{"formula": "Mo3W3CoIr", "sg": "#146", "xc": "DFT-LDA", "remark": "doubtful: it includes the strain energy of another functional's geometry", "energy of mixing ΔE_mix (reference states: Mo6CoIr and W6CoIr, both in space group Pm-3) [meV per atom]": -4.766}